DFT results

According to r2SCAN meta-GGA, hexagonal CaNi4Zn (space group P-6m2, No. 187) has a volume per atom of 13.9 Å3/atom.

At the r2SCAN shifted to the HSE06 gap level, RbK2AlF6 (space group P21/c) shows an energy at which direct absorption first reaches 1 per micrometre of 9.17 eV, a calculated absorption onset energy minus bandgap of 0.52 eV, an energy at which direct absorption first reaches 10 per micrometre of 9.71 eV, an optical absorption coefficient for vertical transitions at a wavelength of 589 nm of 0.00 per μm and a limiting efficiency of a 0.5-micrometre-thick solar cell based on the direct absorption spectrum of 0.0 %.

At the r2SCAN meta-GGA level, monoclinic Cu4PtO5 (space group P2/m, No. 10) shows a Cu spin moment magnitude (with SOC) of 0.53 μ_B and an O spin moment magnitude (with SOC) of 0.08 μ_B.

At the r2SCAN meta-GGA level, cubic Sc2PdAu (space group Fm-3m, No. 225) (remark: metallic, and in good metals electrons carry most of the heat) shows a bulk-to-shear modulus ratio of 3.29, a longitudinal sound velocity v_L of 4.38 km/s, a shear sound velocity of 2.04 km/s, an average sound velocity of 2.29 km/s, a Debye characteristic temperature of 257 K and a minimum lattice thermal conductivity κ_min of 0.67 W/(m K).